Calculated properties

- BiSb₃Se₂Te₄ (Cm), +1.6% (001) biaxial strain: GGA-PBEsol volume 31 Å^3/atom